DFT results

crystal; case; functional; remark; lower limit of log10 of the uptake rate on Si3N4 over that on SiO2 (150 °C); lower limit of log10 of the uptake rate on Si3N4 over that on SiO2 (250 °C); lower limit of log10 of the uptake rate on Si3N4 over that on SiO2 (350 °C); upper limit of log10 of the uptake rate on Si3N4 over that on SiO2 (150 °C); upper limit of log10 of the uptake rate on Si3N4 over that on SiO2 (250 °C); upper limit of log10 of the uptake rate on Si3N4 over that on SiO2 (350 °C)
amorphous Si3N4 bearing 4.3 NH2 and 4.3 NH nm⁻² compared with amorphous SiO2 bearing 4.1 OH nm⁻²; "initial uptake of tricarbonyl(trimethylenemethane)ruthenium after the inhibitor butanal (100 Pa; a full layer wherever it stays), precursor at 10 Pa"; transition-state theory on rev-vdW-DF2//r²SCAN+rVV10 (no better than guessing on published processes); "this method missed its lab check on sticking probabilities; first steps on ideal surfaces, not a film's selectivity; one patch of a glass that a learned potential made; the limits are for a further step that takes 1 s or no time; the reference surface relaxed to a lower form; the slab has a lower form; this approach missed its lab check on selectivity"; -6.4; -6.5; -5.2; -1.2; 1.4; 3.4